At the r2SCAN level, a neutral Cu-on-Si antisite in BaCuSi [P213] (24-atom cell, from the pure elements) shows a formation enthalpy of 0.87 eV.

According to LDA, a neutral missing Pt atom (next to 4 Cu, 5 Pt and 3 Y) in Cu5Pt5Y2 [Pmmm] (24-atom cell, from the pure elements) (remark: doubtful: it includes the strain energy of another functional's geometry) has a formation enthalpy of 2.21 eV.

According to PBEsol, neutral antisite Ga on the P sublattice (next to 4 In) in Ga2In3P2Sb3 [Cm] (30-atom cell, from the pure elements) has a formation enthalpy of 1.54 eV.

According to r2SCAN, a neutral missing Sb atom in rock-salt LaSb (32-atom cell, Sb-rich) has a formation enthalpy of 3.57 eV.

At the PBEsol level, a neutral Zn vacancy (next to 2 Se and 2 Te) in HgZn3SeTe3 [Amm2] (32-atom cell, from the pure elements) shows a formation enthalpy of 1.61 eV.

At the r2SCAN+SOC level, neutral antisite S on the Se sublattice in PtS3SeSn [C2/m] (48-atom cell, from the pure elements) (remark: doubtful: it includes the strain energy of another functional's geometry) shows a formation enthalpy of -0.04 eV.

At the r2SCAN level, a neutral missing La atom (site 1 of 2) in La2O6SrZr [R3] (70-atom cell, from the pure elements) shows a formation enthalpy of 12.30 eV.

At the MACE-MPA-0 (machine-learned potential) level, a neutral missing Ta atom (site 3 of 3) in Mo3Ta5 [P4/mmm] (32-atom cell, Mo-rich) shows a formation enthalpy of 3.39 eV.

According to PBEsol, a neutral Cu vacancy in Pd2CuSn [P4/mmm] (32-atom cell, from the pure elements) has a formation enthalpy of 0.45 eV.

At the PET-MAD-S 1.6 (machine-learned potential) level, neutral antisite Ta on the Ti sublattice (next to 4 Ge and 6 Si) in Ge2Si6TaTi3 [C222] (48-atom cell, from the pure elements) shows a formation enthalpy of 0.21 eV.

According to SevenNet-l3i5 (machine-learned potential), a neutral missing Te atom (site 3 of 4) in AuSn3Te4 [R3m] (32-atom cell, from the pure elements) has a formation enthalpy of 1.03 eV.

According to PET-OMat-S (machine-learned potential), a neutral missing In atom (11-fold site) in CaIn5Mn [P4/mmm] (28-atom cell, from the pure elements) has a formation enthalpy of 1.09 eV.

At the mBEEF level, neutral N at an interstitial site in CuIn4Pd [I422] (24-atom cell, from the pure elements) (remark: doubtful: it includes the strain energy of another functional's geometry) shows a formation enthalpy of 1.18 eV.

According to HSE06+D3(BJ), neutral antisite Te on the Ti sublattice in MoSe3TeTi [P3m1] (24-atom cell, from the pure elements) (remark: doubtful: it includes the strain energy of another functional's geometry) has a formation enthalpy of 4.55 eV.

At the r2SCAN+rVV10+SOC level, neutral antisite Y on the In sublattice in In3Pd2Y3 [P31m] (24-atom cell, from the pure elements) shows a formation enthalpy of 0.90 eV.

At the MACE-MPA-0 (machine-learned potential) level, a neutral missing Si atom (5-fold site) in GeIr4La2Si3 [P-4m2] (30-atom cell, from the pure elements) shows a formation enthalpy of 3.62 eV.

At the r2SCAN level, a neutral Au vacancy (next to 6 Au and 6 Pt) in Pt4Au5 [I4/mmm] (27-atom cell, Pt-rich) shows a formation enthalpy of 1.04 eV.

According to PBEsol, neutral antisite La on the Y sublattice (site 1 of 2) in LaTe4Y3 [Cmmm] (32-atom cell, from the pure elements) has a formation enthalpy of -0.21 eV.

At the PBEsol level, neutral antisite B on the Rh sublattice in BMgRh3 [Pm-3m] (35-atom cell, from the pure elements) shows a formation enthalpy of 0.34 eV.

According to r2SCAN, neutral antisite Mg on the Ir sublattice in InIr2Mg [P4/mmm] (32-atom cell, from the pure elements) has a formation enthalpy of 0.04 eV.

At the PET-MAD-S 1.6 (machine-learned potential) level, neutral H at an interstitial site in HfPt4Se10 [P-3m1] (45-atom cell, from the pure elements) (remark: doubtful: it includes the strain energy of another functional's geometry) shows a formation enthalpy of 1.00 eV.

According to HSE06, neutral antisite Au on the Te sublattice in AgAlAu2Te4 [I-42m] (32-atom cell, from the pure elements) (remark: doubtful: it includes the strain energy of another functional's geometry) has a formation enthalpy of 1.27 eV.

At the HSE06 level, a neutral missing Ru atom in MoNb2Ru [Fm-3m] (32-atom cell, from the pure elements) (remark: doubtful: it includes the strain energy of another functional's geometry) shows a formation enthalpy of 3.88 eV.

According to BEEF-vdW, a neutral missing Fe atom in FeNi2Pt [P4/mmm] (32-atom cell, from the pure elements) (remark: doubtful: it includes the strain energy of another functional's geometry) has a formation enthalpy of 1.22 eV.